First-principles data

Compound	Functional	Remark	Result
amorphous Y2Zr2O7 on 4H-SiC	r2SCAN with hybrid band edges	a learned potential made the glass; this method failed a lab check: barrier for electrons	ΔE<sub>c</sub> (Y<sub>2</sub>Zr<sub>2</sub>O<sub>7</sub> relative to 4H-SiC) 0.149 eV
Ca<sub>3</sub>SnO (110)/ZnTe (110) interface	r2SCAN+rVV10 with HSE06 band edges	-	valence-band offset (Ca<sub>3</sub>SnO minus ZnTe) 1.59 eV; conduction-band offset (Ca<sub>3</sub>SnO minus ZnTe) -0.208 eV